Calculated properties

| compound | space group | case | method | remark | result |
|---|---|---|---|---|---|
| TiZn2F8 | No. 12 | free holes | HSE06 + SOC | - | peak thermoelectric power factor per relaxation time at 300 K 24 ×10¹⁰ W/(m K² s); peak thermoelectric power factor per relaxation time at 600 K 40 ×10¹⁰ W/(m K² s); peak thermoelectric power factor per relaxation time at 900 K 47 ×10¹⁰ W/(m K² s) |
| MgCu2SiSe4 | No. 121 | n-type conduction | r2SCAN + SOC | - | peak relaxation-time-normalized power factor at 300 K with S at least 100 μV K⁻¹ in absolute value 1.6 ×10¹⁰ W/(m K² s); peak relaxation-time-normalized power factor at 600 K with S at least 100 μV K⁻¹ in absolute value 4.3 ×10¹⁰ W/(m K² s) |
| ScCuSrTe2S | No. 63 | free holes | r2SCAN + SOC | The undoped crystal's own electrons and holes change the coefficient by 10 μV/K or more up to 10¹⁸ per cm³ at 600 K and up to 10¹⁹ at 900 K, and the second set's often at heavier doping and lower temperature too. Those values hang on the gap, and on giving electrons and holes the same relaxation time. r2SCAN usually makes a gap too narrow. HSE06 gives these bands a gap of 0.90 eV | peak relaxation-time-normalized power factor at 300 K with S at least 100 μV K⁻¹ in absolute value 3.6 ×10¹⁰ W/(m K² s) |
| Ruddlesden–Popper antiperovskite Li7O2Br3 | - | n-type conduction | r2SCAN + SOC | - | peak relaxation-time-normalized power factor at 300 K with S at least 100 μV K⁻¹ in absolute value 2.8 ×10¹⁰ W/(m K² s); peak relaxation-time-normalized power factor at 600 K with S at least 100 μV K⁻¹ in absolute value 27 ×10¹⁰ W/(m K² s) |
| CuAsS2 | No. 62 | n-type conduction | HSE06 + SOC | - | peak thermoelectric power factor per relaxation time at 300 K 28 ×10¹⁰ W/(m K² s); peak thermoelectric power factor per relaxation time at 600 K 47 ×10¹⁰ W/(m K² s); peak thermoelectric power factor per relaxation time at 900 K 60 ×10¹⁰ W/(m K² s) |
| CuAlTeSe | Cc | electrons | HSE06 + SOC | - | peak thermoelectric power factor per relaxation time at 300 K 11 ×10¹⁰ W/(m K² s); peak thermoelectric power factor per relaxation time at 600 K 40 ×10¹⁰ W/(m K² s); peak thermoelectric power factor per relaxation time at 900 K 77 ×10¹⁰ W/(m K² s) |
| Zn2HgMg2Se5 | No. 119 | free holes | HSE06 + SOC | - | peak relaxation-time-normalized power factor at 300 K with S at least 100 μV K⁻¹ in absolute value 7.4 ×10¹⁰ W/(m K² s) |
| ZrCu2Sr2S5 | No. 12 | n-type conduction | HSE06 + SOC | - | peak relaxation-time-normalized power factor at 300 K with S at least 100 μV K⁻¹ in absolute value 5.4 ×10¹⁰ W/(m K² s) |